PET-OMat-S (machine-learned potential) predicts that Pt3GeSi2 (#8) (remark: without LO-TO splitting) has a highest zone-center phonon of 320 cm⁻¹.
HISS predicts that GaAlSrPo4 (#23) (remark: without LO-TO splitting) has a highest zone-center phonon of 303 cm⁻¹.